Calculated properties

a-InGaZnO4 at a low density of 4.75 g/cm³, Zn atom (bonded to 4 O at 1.94 to 2.04 Å), pristine structure from quench run 7
functional: r2SCAN with semicore states
remark: such values missed their lab check; a learned potential made the glass
zinc-67 quadrupolar coupling C_Q: 16.5 MHz